First-principles data

Formula & Symmetry & System & Method & Result \\
\hline
NbGa$_{2}$ & I4$_{1}$/amd, #141 & (116) surface plane, slab: large & r²SCAN & energy of hydrogen adsorption with the regularized-restored SCAN (r²SCAN) functional -0.38 eV \\
NiAu$_{3}$Al$_{8}$ & Pm$\bar{3}$m, #221 & (111) surface plane, slab: large & r²SCAN & energy of hydrogen adsorption with the regularized-restored SCAN (r²SCAN) functional -0.48 eV; energy of adsorption of CO (r²SCAN meta-GGA) -1.38 eV; difference in adsorption energy (H minus CO) at the r2SCAN level 0.91 eV \\